Computed values

DD-PBE0 on HSE06 geometries run on monoclinic zirconium(IV) oxide (space group P2₁/c), Ta_Zr–Cl_O complex, charge +1, spin 1/2, on the O site with 3 Zr at a mean 2.09 Å, about C1 symmetry, nucleus: Zr with 7 O at 2.04 to 2.32 Å, 4.0 Å from the atom with the most spin (remark: hardly checked against measurements for such a metal; the isotropic part lacks core polarization) finished: ⁹¹Zr dipolar hyperfine term T (A∥ = a_iso + 2T) = 0.65 MHz
hybrid DFT (HSE06) run on hafnium zirconate (HfZrO₄) (space group Pc), Y_Hf–Ga_Hf complex, polar orthorhombic phase, Hf and Zr in alternate (001) planes, charge -1, spin 1/2, about C1 symmetry, nucleus: Zr with 7 O at 2.02 to 2.27 Å, 2.27 Å from the atom with the most spin (remark: a lower, rearranged state exists; the isotropic part lacks core polarization) finished: ⁹¹Zr dipolar hyperfine term T (A∥ = a_iso + 2T) = 0.24 MHz